Calculated properties

Calculations on the aqueous cleavage of the Si-O bond of SiH(GeH3)2-OH (a cluster model of SiGe) by OH⁻ (associative attack at 1 molar etchant, with 3 more water molecules included explicitly) with r2SCAN-D4/SMD//B3LYP-D4 (remark: this method missed its lab check; the change with temperature is unreliable) yield a common logarithm of the transition-state theory (TST) rate per bond per second in 1 molar etchant at 80 °C of 4.1.

With HSE06, we obtain for the V_O + 2H defect close to the orthorhombic Hf0.5Zr0.5O2(100)/amorphous Al2O3 interface (a-Al2O3 side of interface 1, d = 0.7 Å) (remark: one site in one model; a metastable level; the passivant doesn't stay bonded at the defect; this method missed its lab check) a (+4/+3) charge transition level above the VBM of orthorhombic Hf0.5Zr0.5O2 of 4.20 eV and a (+3/+2) charge transition level above the VBM of orthorhombic Hf0.5Zr0.5O2 of 1.10 eV.

With optB88-vdW//rev-vdW-DF2, we obtain for the reaction Hf(CpH)(NH2)Cl* → Hf(NH2)Cl* + CpH* on Hf/N-terminated HfN(100) (remark: this method puts whole depositions too far uphill) a reaction energy with each species adsorbed separately of 0.33 eV.

Calculations on Au on Sn's site in rutile SnO2 (P42/mnm) (net spin 1 μB at charge 0 and 2 μB at charge -1) with DD-r2SCAN (remark: the spin is unsure; such values missed their lab check) yield a reorganisation energy λ for q = 0, starting at the q = -1 equilibrium geometry of 1.07 eV, a Huang-Rhys parameter for charge state 0, from the relaxed geometry of charge state -1 of 19, an effective phonon energy at charge 0, 0/-1 configuration coordinate of 50 meV, a reorganisation energy λ for q = -1, starting at the q = 0 equilibrium geometry of 1.19 eV, a Huang-Rhys parameter for charge state -1, from the relaxed geometry of charge state 0 of 23 and an effective phonon energy at charge -1, 0/-1 configuration coordinate of 47 meV.

With r2SCAN-D4/SMD//B3LYP-D4, we obtain for the reaction of HF with In(OH)F(H2O)–OIn(OH)2(H2O) (model compound for In2O3) that cleaves the In–O linkage in aqueous solution (3 extra explicit H2O, [etchant] = 1 M, incoming ligand coordinates to the metal first) (remark: this method missed its lab check; includes the metal's uptake of water; the metal may hold too few waters; forms with a further bridge, which can be much lower, were left out) a G(reactant complex) − G(separated reactants) at 25 °C of -90.8 kJ/mol and a relative Gibbs energy of TS1 (In-F formation, 25 °C, separated reactants taken as zero) of -56.3 kJ/mol.

Calculations on gaseous W(C2Me2)(CO)5 (name: (2-butyne)pentacarbonyltungsten) with ωB97X-D3(BJ) yield a minimum W–C distance between central atom and ligand of 2.021 angstrom, a longest W(center)–C(ligand) distance of 2.342 angstrom, a smallest C–W–C valence angle of 85 °, a widest C–W–C angle of 174 °, a smallest C-W-C2Me2 angle of 87 degrees and a largest C-W-C2Me2 angle of 180 degrees.

With PBEsol, we obtain for the band of the rock of CH3 bonded to Si (mixed with the antisymmetric Si-C stretch of CH3 bonded to Si; the 2nd highest in wavenumber of 3 such; 2 modes per cell) at the reacting site after the step O-H* + SiMe3(NMe2) → O-SiMe3* + HNMe2 on hydroxylated α-cristobalite SiO2(101) (single silanols, 4.9 OH/nm²) (1.6 nm² supercell) (remark: not checked against measurements; the product may have lower forms; rough, from few k-points) an infrared intensity per cell, sum of the two in-plane polarizations of 110 km/mol.

Calculations on Al incorporated on the Hf sublattice adjacent to W incorporated on the Hf sublattice (AlHf–WHf) in m-hafnia (charge -1, spin 1, about C1 symmetry, nucleus: Hf with 7 O at 2.03 to 2.26 Å, 3.57 Å from the atom with the most spin) with DD-PBE0 on HSE06 geometries yield a Voronoi atomic spin population ρ of 0.003 electrons.

With DD-PBE0 on HSE06 geometries, we obtain for N incorporated on the O sublattice adjacent to Y incorporated on the Al sublattice (NO–YAl) in α-aluminum oxide (R-3c, no. 167) (charge 0, spin 1/2, about C1 symmetry, nucleus: Al with 5 O at 1.83 to 1.99 Å and 1 N at 1.92 Å, 1.92 Å from the atom with the most spin) (remark: the isotropic part lacks core polarization) an isotropic hyperfine parameter a for ²⁷Al of -26.6 MHz and a b(²⁷Al) = (A_∥ − A_iso)/2 of 1.37 MHz.

Calculations on a Ga atom (bonded to 5 O; 3.54 Å from the defect) at an O vacancy holding two H (charge 0; as two H on metals; the missing O was bonded to 3 Ga; nearest metals Ga at 1.7 Å, Ga at 1.9 Å, Ga at 2.1 Å, Zn at 2.9 Å and Ga at 3.0 Å) in amorphous gallium zinc oxide with an atomic Ga:Zn ratio of 5:1 with HSE06 on r2SCAN geometries (remark: such values missed their lab check; a learned potential made the glass; the sign means little, as η is near 1) yield a C_Q (e²qQ/h) of ⁷¹Ga of 19.2 MHz.

With rev-vdW-DF2, we obtain for the reaction H2O* → OH* + H* on Ru(0001) precovered with 1.9 chd per nm² (1.59 nm² cell, chd: 1,3-cyclohexadiene) (remark: this method missed its lab check on clean surfaces' barriers; the clean surface's cell may differ in width) a change in apparent activation energy relative to the clean surface, both measured from the gas phase of -0.11 eV.

Calculations on an O atom (in ClMoO2; bonded to Mo, and to Zr of the surface; O-Mo 1.77 Å, O-surface Zr 2.20 Å) of reacted MoO2Cl2 (split into ClMoO2 (on O and Zr) and Cl (on Zr)) on bare monoclinic ZrO2(001) (coverage 0.93 per nm²) with r2SCAN on r2SCAN+rVV10 geometries (remark: the surface is metastable, as it has a lower form; other products may be lower) yield a ground-state q_Bader(O) of -0.95 e, a net Bader charge of the core-ionized oxygen atom, core-hole charge included of -0.65 e and an adsorbate Bader electron gain in the core-hole state (overstates charge transfer) of 0.40.

Calculations on the gas-phase conversion of Al(OH)Cl2 to Al(OH)2Cl via protonolysis by H2O with release of HCl with collision-limit rate theory on PBE0-D3(BJ)//ωB97X-D3(BJ) (remark: the same calculation in ωB97M-V missed its lab check on rates; no saddle was found, and the real rate may be far lower) yield a log10 of an upper limit on the rate constant (cm³ molecule⁻¹ s⁻¹) at 100 °C in the high-pressure limit of -12.8, a log10 of an upper limit on the rate constant (cm³ molecule⁻¹ s⁻¹) at 200 °C in the high-pressure limit of -12.1, a log10 of an upper limit on the rate constant (cm³ molecule⁻¹ s⁻¹) at 300 °C in the high-pressure limit of -11.6 and a log10 of an upper limit on the rate constant (cm³ molecule⁻¹ s⁻¹) at 400 °C in the high-pressure limit of -11.2.

With PBEsol, we obtain for Mo diffusion in fcc Ir (bulk) (remark: the same calculation in r2SCAN missed its lab check) a migration energy of the Mo–vacancy pair on Ir sites of 3.13 eV.

With PBEsol on HSE06 geometries, we obtain for Mo incorporated on the Si sublattice (MoSi) in 3C-silicon carbide (F-43m, no. 216) (3C polytype, charge 0, spin 1, about Td symmetry, nucleus: Mo with 4 C at 2.03 Å, part of the defect and with the most spin) a Voronoi atomic spin population ρ of 1.378 electrons.

With RPBE, we obtain for Cl diffusion along the coincidence interface of Ru(0001) with Si-terminated 3C-SiC(111) (surface cell ratio 4:3, misorientation 30°, ε1 = 1.4% and ε2 = 1.4% in SiC) (remark: the same calculation in r2SCAN missed its lab check; an idealized interface) a segregation energy from the Ru lattice interior, most stable bulk site as reference (negative = stable segregation) of -1.83 eV.

With r2SCAN, we obtain for substitutional C adjacent to an interstitial O atom (C_Ge–O_i) in Ge (germanium) (at the measured lattice, charge 0, Cs symmetry, local vibrational mode: the 2nd highest of 5) an ω_harm of 611 cm⁻¹, a harmonic wavenumber for a supercell of 64 lattice sites with single-k-point sampling of 613 cm⁻¹, a harmonic wavenumber after ¹⁶O → ¹⁸O isotopic substitution of the defect's oxygen of 610 cm⁻¹ and a harmonic frequency with ¹³C substituted for ¹²C at the defect C atom of 589 cm⁻¹.

Calculations on TiCl4 adsorbed on Al-terminated γ-TiAl(110) precovered with 6.6 C2H5 per nm² (1.37 nm² surface supercell) with r2SCAN+rVV10//rev-vdW-DF2 (remark: the same calculation in rev-vdW-DF2 missed its lab check on clean surfaces; the surface itself rearranges; the energy of spin polarization is rev-vdW-DF2's; the program warned about an electronic state; an adsorbed state may be short-lived; may include a further rebuilding of the surface; the slab's lower magnetic state isn't used; it binds differently on the clean surface) yield an adsorption energy difference from the bare surface (positive if weaker) of 2.05 eV.

Calculations on the fourth intermediate in the aqueous cleavage of the Si-N bond of SiF2-NH in the ring SiF2NH(SiH2NH) (a cluster model of silicon nitride) by water (helped by H3PO4) (3 further explicit waters, etchant at 1 mol/L, associative path; at this point: adduct) with B3LYP-D4/C-PCM yield a Si–N(leaving group) distance of 1.805 angstrom.

Calculations on the band of the Si-H stretch of SiH bonded to three Si (4 modes per cell) at the reacting site after the step GeCl4(g) → GeCl3* + Cl* (at two bonded surface atoms (bare Si and bare Si)) on otherwise H-terminated Si(110) (1.3 nm² supercell) with r2SCAN+rVV10 (remark: the product may have lower forms) yield an average interatomic distance in the bonds that stretch of 1.488 angstrom and a Cartesian interatomic force constant along the bond of 16.4 eV/Å².

Calculations on a C atom (in C2H5N; bonded to 3 H and N) of the adsorbed product of the step NMe2* → MeN=CH2* + H* (earlier: NMe2 is adsorbed alone) on pristine Rh(111) (adsorbate coverage of 1.01 per nm²) with r2SCAN ΔSCF on r2SCAN+rVV10 geometries (remark: not checked against measurements; the product may have lower forms) yield a core-level C 1s binding-energy shift (relative to C bonded to 3 H and N in gaseous HNMe2, after adding the adsorbate-free surface's work function) of -1.26 eV, an initial-state part of the C 1s shift (relative to C bonded to 3 H and N in gaseous HNMe2, after adding the adsorbate-free surface's work function) of 1.51 eV and a final-state (screening) part of the C 1s shift (relative to C bonded to 3 H and N in gaseous HNMe2, after adding the adsorbate-free surface's work function) of -2.77 eV.

With TASK on r2SCAN geometries, we obtain for GaAs:Al (F-43m, N_Al = 3.4×10²⁰ cm⁻³, 1.56% of Ga sites) (periodic dopants in charge state q = 0, undoped lattice parameters from r2SCAN, w/o SOC) (remark: not checked against measurements) an E_V(doped) − E_V(undoped) with the host cores aligned of -0.009 eV, a Bloch spectral weight of the VB edge of 100 %, an Al contribution to the valence band maximum of 0.2 %, a CBM shift upon doping, with host-core alignment of 0.016 eV, a CBM spectral weight of 99 % and an Al character of the CBM of 0.2 %.

With PBEsol, we obtain for CoAl (cobalt aluminide) (Pm-3m, no. 221) (stretched along [100], otherwise unconstrained) (remark: past the first instability in r2SCAN) a tensile stress (true) at 57.5% extension of 45.9 GPa, a tensile stress (true) at 60% extension of 46.2 GPa, a tensile stress (true) at 62.5% extension of 46.1 GPa, a tensile stress (true) at 65% extension of 45.9 GPa, a tensile stress (true) at 67.5% extension of 45.4 GPa and a tensile stress (true) at 70% extension of 44.6 GPa.

Calculations on one Zn atom on a free-standing 1H-MoTe2 monolayer with a top-bottom Te vacancy pair at the closest possible separation (at the lowest-energy site) with r2SCAN+rVV10 (remark: at its deepest site the atom has taken the place of one Mo, which it pushed off) yield a magnitude of z relative to the sheet midplane of 0.04 angstrom, a Bader charge on the Zn atom of 0.13 e, a Hirshfeld atomic spin moment, Zn of 0.00 μ_B, a total magnetisation of 0.0 μ_B and a r_min(Zn–Mo) of 2.66 angstrom.

With r2SCAN, we obtain for an O atom (bonded to 3 Ga; 2.76 Å from the defect) at an O vacancy (charge +2; the missing O was bonded to 3 Ga and 1 Zn; nearest metals Ga at 2.4 Å, Ga at 2.4 Å, Ga at 2.5 Å, Zn at 2.7 Å and Zn at 3.0 Å) in amorphous gallium zinc oxide with an atomic Ga:Zn ratio of 2:1 (remark: such values missed their lab check; a learned potential made the glass; includes a lasting rearrangement of the glass) a ¹⁷O quadrupolar coupling constant C_Q of 5.14 MHz and an EFG asymmetry parameter η of 0.51.

With r2SCAN+rVV10, we obtain for one Ca atom on free-standing monolayer 1H-MoSe2 with a vacancy of one Mo and three of its Se neighbours (cut from the upper face) (where it lands from below) (remark: this method missed its lab check) a z − z_mid, with z_mid the mid-plane of the sheet of -1.98 angstrom.

With r2SCAN with semicore states, we obtain for an O atom (bonded to 1 In and 2 Ga at 1.84 to 2.14 Å) in amorphous In-Ga-Zn oxide (In:Ga:Zn = 1:4:1) (defect-free, quenched sample 4) (remark: such values missed their lab check; a learned potential made the glass) a ¹⁷O quadrupolar coupling constant C_Q of 3.26 MHz.

With B3LYP-D4/C-PCM, we obtain for the aqueous cleavage of the Si-N bond of SiCl(OH)2-NHSiH3 (a cluster model of nitride with leftover Cl) by water (helped by NH3) (3 further explicit waters, etchant at 1 mol/L, associative path) (remark: this method missed its lab check; ωB97M-V's Si-N barriers are far below those from measured etch rates) a Gibbs energy change at 25 °C on going from the structure at the foot of the ωB97M-V barrier to the one at its top of 70.7 kJ/mol.

Calculations on N bound to the C vacancy in AlCTi2 (P63/mmc, no. 194) (N coordinated by 6 Ti, vacancy formation energy included, N referenced to N2 gas and removed C to elemental C) with r2SCAN (remark: not checked against measurements) yield a solution energy without ZPE correction of -2.08 eV and a solution energy E_sol including zero-point energy of -2.06 eV.

Calculations on the recoil ejection of H from the surface of hydroxylated MgO(111), with 13.1 bridging OH per nm² (kick along the outward normal to the H atom, which has 1 H-O bond to the surface and is outermost, 0.91 nm² cell at 0 K) with r2SCAN molecular dynamics (remark: not checked against measurements) yield a min. recoil energy required for ejection of 5.50 eV and a threshold recoil energy / frozen-atom removal energy of 1.03.

Calculations on an O atom (bonded to 1 In and 2 Ga; 2.96 Å from the defect) at an O vacancy (charge +2; the missing O was bonded to 3 Ga; nearest metals Ga at 2.1 Å, Ga at 2.4 Å, Ga at 3.0 Å, Ga at 3.1 Å and Ga at 3.6 Å) in amorphous indium gallium oxide with an atomic In:Ga ratio of 1:5 with r2SCAN (remark: such values missed their lab check; a learned potential made the glass; includes a lasting rearrangement of the glass; the sign means little, as η is near 1) yield a ¹⁷O quadrupolar coupling constant C_Q of -5.42 MHz and an EFG asymmetry parameter η of 0.97.

Calculations on the reaction H2* + Cl* → HCl* + H* on Si-terminated Mo3Si(110) precovered with 8.9 Cl per nm² (1.35 nm² surface supercell) with rev-vdW-DF2 (remark: not checked against measurements; the layer rearranges into a higher form than its reference, and a lower one may exist) yield a reaction energy with each species adsorbed separately of -0.51 eV.